Computed values

Crystal, Space group, Method, CBM effective mass [m0]
In2AlAs3, I-4m2, LDA, 0.03